DFT results

Yb2BeSi3 (#69) by r2SCAN -> average partial charge on ytterbium by Bader partitioning 1.38 e, average partial charge on beryllium by Bader partitioning 1.28 e, average partial charge on silicon by Bader partitioning -1.35 e
La4GeTe3 (#139) by r²SCAN+rVV10 -> average partial charge on lanthanum by Bader partitioning 1.53 e, average partial charge on germanium by Bader partitioning -1.88 e, average partial charge on tellurium by Bader partitioning -1.41 e
YSc3Se4 (Cmmm) by r2SCAN -> average partial charge on yttrium by Bader partitioning 1.70 e, average partial charge on scandium by Bader partitioning 1.57 e, average partial charge on selenium by Bader partitioning -1.60 e
C4H5BrN2S (#29) by r²SCAN+rVV10 -> average partial charge on carbon by Bader partitioning 0.43 e, average partial charge on hydrogen by Bader partitioning 0.30 e, average partial charge on nitrogen by Bader partitioning -1.34 e, average partial charge on sulfur by Bader partitioning 0.12 e, average partial charge on bromine by Bader partitioning -0.71 e
Y2HfPt9 (#123) by r2SCAN -> average partial charge on yttrium by Bader partitioning 1.80 e, average partial charge on hafnium by Bader partitioning 2.01 e, average partial charge on platinum by Bader partitioning -0.62 e
TiTaCrRh (F-43m) by r2SCAN -> average partial charge on titanium by Bader partitioning 1.35 e, average partial charge on tantalum by Bader partitioning 0.76 e, average partial charge on chromium by Bader partitioning -0.31 e, average partial charge on rhodium by Bader partitioning -1.81 e
Na5AmO6 (#12) by r2SCAN -> average partial charge on sodium by Bader partitioning 0.87 e, average partial charge on americium by Bader partitioning 2.51 e, average partial charge on oxygen by Bader partitioning -1.14 e
Eu3RuO7 (#63) by r2SCAN -> average partial charge on europium by Bader partitioning 2.08 e, average partial charge on ruthenium by Bader partitioning 2.13 e, average partial charge on oxygen by Bader partitioning -1.20 e
KBC4O8 (#63) by r2SCAN -> average partial charge on potassium by Bader partitioning 0.91 e, average partial charge on boron by Bader partitioning 2.42 e, average partial charge on carbon by Bader partitioning 1.75 e, average partial charge on oxygen by Bader partitioning -1.29 e
HoNiSb (F-43m) by r2SCAN -> average partial charge on holmium by Bader partitioning 1.53 e, average partial charge on nickel by Bader partitioning -0.72 e, average partial charge on antimony by Bader partitioning -0.80 e
K8PuO6 (R-3) by r²SCAN+rVV10 -> average partial charge on potassium by Bader partitioning 0.69 e, average partial charge on plutonium by Bader partitioning 2.57 e, average partial charge on oxygen by Bader partitioning -1.25 e
LaTeO4F (C2/m) by r2SCAN -> average partial charge on lanthanum by Bader partitioning 2.35 e, average partial charge on tellurium by Bader partitioning 3.23 e, average partial charge on oxygen by Bader partitioning -1.20 e, average partial charge on fluorine by Bader partitioning -0.78 e
MnTa2S5 (#63) by r²SCAN+rVV10 -> average partial charge on manganese by Bader partitioning 0.87 e, average partial charge on tantalum by Bader partitioning 1.99 e, average partial charge on sulfur by Bader partitioning -0.97 e
LiRaH3 (#221) by r2SCAN -> average partial charge on lithium by Bader partitioning 0.88 e, average partial charge on radium by Bader partitioning 1.44 e, average partial charge on hydrogen by Bader partitioning -0.77 e
Nb3MoSeS7 (R3m) by r²SCAN+rVV10 -> average partial charge on niobium by Bader partitioning 1.72 e, average partial charge on molybdenum by Bader partitioning 1.22 e, average partial charge on selenium by Bader partitioning -0.49 e, average partial charge on sulfur by Bader partitioning -0.84 e
NbSe2Br2 (P-1) by r²SCAN+rVV10 -> average partial charge on niobium by Bader partitioning 1.64 e, average partial charge on selenium by Bader partitioning -0.26 e, average partial charge on bromine by Bader partitioning -0.56 e
Zr5TiPd4 (P4/mmm) by r2SCAN -> average partial charge on zirconium by Bader partitioning 1.11 e, average partial charge on titanium by Bader partitioning 0.32 e, average partial charge on palladium by Bader partitioning -1.47 e
Hf4GaAsN2 (#187) by r2SCAN -> average partial charge on hafnium by Bader partitioning 1.67 e, average partial charge on gallium by Bader partitioning -1.17 e, average partial charge on arsenic by Bader partitioning -1.51 e, average partial charge on nitrogen by Bader partitioning -2.01 e
CrUO4 (Pbcn) by r²SCAN+U -> average partial charge on chromium by Bader partitioning 1.90 e, average partial charge on uranium by Bader partitioning 2.91 e, average partial charge on oxygen by Bader partitioning -1.20 e
Sc2CoCuSn2 (#156) by r2SCAN -> average partial charge on scandium by Bader partitioning 1.52 e, average partial charge on cobalt by Bader partitioning -0.66 e, average partial charge on copper by Bader partitioning -0.68 e, average partial charge on tin by Bader partitioning -0.85 e
C12H12Br2N2Zn (#2) by r²SCAN+rVV10 -> average partial charge on nitrogen by Bader partitioning -1.37 e, average partial charge on hydrogen by Bader partitioning 0.07 e, average partial charge on zinc by Bader partitioning 1.12 e, average partial charge on carbon by Bader partitioning 0.17 e, average partial charge on bromine by Bader partitioning -0.64 e
LaSc2MgPt2 (#164) by r2SCAN -> average partial charge on lanthanum by Bader partitioning 1.41 e, average partial charge on scandium by Bader partitioning 1.47 e, average partial charge on magnesium by Bader partitioning 1.38 e, average partial charge on platinum by Bader partitioning -2.86 e
VCoIrAl (#216) by r2SCAN -> average partial charge on vanadium by Bader partitioning 1.22 e, average partial charge on cobalt by Bader partitioning -0.46 e, average partial charge on iridium by Bader partitioning -2.83 e, average partial charge on aluminum by Bader partitioning 2.07 e
Ti2FeGa3 (#194) by r2SCAN -> average partial charge on titanium by Bader partitioning 1.14 e, average partial charge on iron by Bader partitioning -0.52 e, average partial charge on gallium by Bader partitioning -0.58 e
Rb2HfI5Br (#107) by r²SCAN+rVV10 -> average partial charge on rubidium by Bader partitioning 0.87 e, average partial charge on hafnium by Bader partitioning 2.14 e, average partial charge on iodine by Bader partitioning -0.64 e, average partial charge on bromine by Bader partitioning -0.67 e
BiCr(PO4)2 (P-3m1) by r²SCAN+U -> average partial charge on bismuth by Bader partitioning 2.15 e, average partial charge on chromium by Bader partitioning 2.03 e, average partial charge on phosphorus by Bader partitioning 3.90 e, average partial charge on oxygen by Bader partitioning -1.50 e
Ca4AuInN2 (#38) by r2SCAN -> average partial charge on calcium by Bader partitioning 1.39 e, average partial charge on gold by Bader partitioning -1.11 e, average partial charge on indium by Bader partitioning -0.44 e, average partial charge on nitrogen by Bader partitioning -2.00 e
SnSbAs (#156) by r²SCAN+rVV10 -> average partial charge on tin by Bader partitioning 0.42 e, average partial charge on antimony by Bader partitioning 0.06 e, average partial charge on arsenic by Bader partitioning -0.48 e
CrF5 (P21) by r²SCAN+U+rVV10 -> average partial charge on chromium by Bader partitioning 2.47 e, average partial charge on fluorine by Bader partitioning -0.49 e
RaSrPb2O6 (#26) by r2SCAN -> average partial charge on radium by Bader partitioning 1.62 e, average partial charge on strontium by Bader partitioning 1.65 e, average partial charge on lead by Bader partitioning 2.09 e, average partial charge on oxygen by Bader partitioning -1.24 e
MnPd2Sn4 (R-3m) by r2SCAN -> average partial charge on manganese by Bader partitioning 0.61 e, average partial charge on palladium by Bader partitioning -0.87 e, average partial charge on tin by Bader partitioning 0.29 e
Mg5Au2Sn2 (#64) by r2SCAN -> average partial charge on magnesium by Bader partitioning 1.55 e, average partial charge on gold by Bader partitioning -2.23 e, average partial charge on tin by Bader partitioning -1.64 e